First-principles data

- amorphous In-Ga-O with In:Ga = 1:5, Ga atom (neighbours O at 1.83, 1.84, 1.88 and 1.91 Å; nearest metal Ga at 2.83 Å; 2.77 Å from the defect) at interstitial H (charge +1; as a hydroxyl; nearest metals Ga at 2.4 Å, Ga at 2.5 Å, In at 2.5 Å, Ga at 2.8 Å and Ga at 2.9 Å): HSE06 on r2SCAN geometries (remark: such values missed their lab check; a learned potential made the glass; the sign means little, as η is near 1) ⁷¹Ga quadrupolar coupling constant C_Q 21.8 MHz, electric-field-gradient (EFG) asymmetry η 0.92